(3 1 0) V2B surface in I4/m; r2SCAN; vacuum work function: 4.1 eV
NbTi2La2RbO10 in P4mm; r2SCAN; mean atomic volume: 14 Å^3/atom